First-principles data

Within r2SCAN+rVV10, a surface Hf atom (bonded to 5 O and N, and to O of the adsorbate; 1.2 Å below the adsorbate-free surface's top heavy atom) beside reacted H2O (split into OH (on Hf) and H (on N)) on aminated m-HfO₂(001) with 3.8 bridging NH₂/nm² and 3.8 bridging OH/nm² (surface concentration Γ = 0.95 nm⁻²) (remark: the surface is metastable, as it has a lower form; other products may be lower) is found to have a minimum Hf–O bond length of 1.99 Å, a max. Hf-O bond distance of 2.24 Å, a d(Hf–N) of 2.40 Å and a bond length between surface Hf and adsorbate O of 2.15 Å.